Simulation summary

With HSE06, we obtain for Mg4Sn3S7 (Imm2) a calculated smallest valence-to-conduction band gap at the same k-point of 1.075 eV and a directional harmonic mean hole mass ⟨1/mh*⟩⁻¹ of 0.320 m_e.